## Cd3(SH)S2Cl (Pm)
r2SCAN+rVV10 results
formation energy: -0.77 eV/atom